| Compound | System | Functional | Remark | BE(Zr 3d5/2) relative to E_vac of the surface prior to adsorption (single-line experimental calibration) [eV] |
|---|---|---|---|---|
| bare monoclinic ZrO2(-111) | surface Zr atom (bonded to 5 O, and to O of the adsorbate; 1.0 Å below the adsorbate-free surface's top heavy atom) beside reacted tBuOH (split into C4H9O (on Zr) and H (on O)), coverage 0.75 per nm² | r²SCAN ΔSCF on r²SCAN+rVV10 geometries | its lab check passed, but had no case like this; its calibration, in a metal, may not carry over; other products may be lower; less sure for a transition metal in a compound | 186.59 |